Computed values

Calculations on the reaction Ir(cod)(Cp)* + O* → Ir(cod)* + cyclo[CH(O)CHCHCHCH]* on Ir(211) (cod: 1,5-cyclooctadiene) with harmonic transition-state theory on RPBE//rev-vdW-DF2 (remark: the saddle is only one stage's, and another may be higher; the barrier may be far too high, as the path may not begin at the reactant's lowest pose; DFT didn't follow the whole path) yield a log10 of the backward rate constant in s⁻¹ (300 °C, per site at unit coverages) of -21.7.
Calculations on the reaction Rh(EtCp)(cod)* + O* → Rh(cyclo[CH2CH2CHCHCH2CHCHCH])(EtCp)* + OH* on Rh(111) (cod: 1,5-cyclooctadiene) with harmonic transition-state theory on RPBE//rev-vdW-DF2 (remark: an adsorbate's ring lies on the surface, and has nearly left its metal) yield a log10 of the backward rate constant in s⁻¹ (300 °C, per site at unit coverages) of -1.2.
Calculations on the reaction Al(CH3CH(CH2)CH3)2(Cp)* → Al(CH3CH(CH2)CH3)(Cp)* + CH3CH(CH2)CH3* on Al-terminated Ni2Al3(10-11) with harmonic transition-state theory on RPBE//rev-vdW-DF2 yield a log10 of the backward rate constant in s⁻¹ (300 °C, per site at unit coverages) of 4.1 and a log10 of the reaction probability per collision from the gas (300 °C) of -10.3.
With harmonic transition-state theory on RPBE//rev-vdW-DF2, we obtain for the reaction Ni(EtCp)2* → Ni(cyclo[C(CHCH3)CHCHCHCH])(EtCp)* + H* on Al/Ni-terminated NiAl(110) (remark: an adsorbate's ring lies on the surface, and has nearly left its metal) a log10 of the backward rate constant in s⁻¹ (300 °C, per site at unit coverages) of 12.5.
With harmonic transition-state theory on rev-vdW-DF2, we obtain for the reaction Ru(C2H5)Cp(CO)2* → RuCp(CO)2* + C2H5* on Ru(10-15) (remark: this method missed its lab check on barriers; an adsorbate's ring lies on the surface, and has nearly left its metal) a log10 of the backward rate constant in s⁻¹ (300 °C, per site at unit coverages) of -14.0.
With harmonic transition-state theory on RPBE//rev-vdW-DF2, we obtain for the reaction SiH3CH3* → CH3* + SiH3* on Si-terminated C54-TiSi2(111) precovered with 1.7 C6H6 per nm² (1.82 nm² cell) a log10 of the backward rate constant in s⁻¹ (300 °C, per site at unit coverages) of 6.5 and a log10 of the reaction probability per collision from the gas (300 °C, if the layer doesn't block it) of -13.4.
With harmonic transition-state theory on rev-vdW-DF2, we obtain for the reaction MoCp2Cl2* + Al* → MoCp2Cl* + AlCl* on Mo(110) (remark: this method missed its lab check on barriers; an adsorbate's ring lies on the surface, and has nearly left its metal; further bonds break past the saddle) a log10 of the backward rate constant in s⁻¹ (300 °C, per site at unit coverages) of -13.7.
Calculations on decomposition of surface-bound W((CH3)3CN) to adsorbed W and adsorbed (CH3)3CN on tungsten (110) with harmonic transition-state theory on r2SCAN+rVV10//rev-vdW-DF2 (remark: the same calculation in rev-vdW-DF2 missed its lab check on barriers) yield a log10 of the backward rate constant in s⁻¹ (300 °C, per site at unit coverages) of 2.9.
With harmonic transition-state theory on optB88-vdW//rev-vdW-DF2, we obtain for bond scission in Si3H8* yielding SiH3SiHSiH3* + H* on Si-terminated TiSi(210) (axes chosen so that b < c < a) (remark: the same calculation in rev-vdW-DF2 missed its lab check on barriers; an adsorbate has partly split; it probably has a faster way to split) a log10 of the backward rate constant in s⁻¹ (300 °C, per site at unit coverages) of 5.8.
With harmonic transition-state theory on rev-vdW-DF2, we obtain for SiH3N(C(CH3)(NCH(CH3)2))(CH(CH3)2)(a) → iPr-amd(a) + SiH3(a) over NiSi(010) (Ni/Si-terminated, axes b < a < c) (iPr-amd: N,N'-diisopropylacetamidinate) (remark: this method missed its lab check on barriers; a pose with a barely broken bond is lower; the surface itself rearranges; the barrier may be too low, as DFT didn't follow the whole path) a log10 of the backward rate constant in s⁻¹ (300 °C, per site at unit coverages) of -0.2.
Calculations on SiH2Cl2(ads) → SiH2Cl(ads) + Cl(ads) on Si-terminated Mo3Si(110) at an Cl precoverage of 8.9 nm⁻² (lateral cell area: 1.35 nm²) with harmonic transition-state theory on RPBE//rev-vdW-DF2 (remark: the layer rearranges into a higher form than its reference, and a lower one may exist; DFT didn't follow the whole path) yield a log10 of the backward rate constant in s⁻¹ (300 °C, per site at unit coverages) of 5.4 and a log10 of the reaction probability per collision from the gas (300 °C, if the layer doesn't block it) of -43.6.
With harmonic transition-state theory on rev-vdW-DF2, we obtain for the reaction Pt(MeCp)* + O* → Pt(cyclo[C(CH2)CHCHCHCH])* + OH* on Pt(111) (remark: this method missed its lab check on barriers; an adsorbate's ring lies on the surface, and has nearly left its metal; the barrier may be too low, as DFT didn't follow the whole path) a log10 of the backward rate constant in s⁻¹ (300 °C, per site at unit coverages) of 5.1.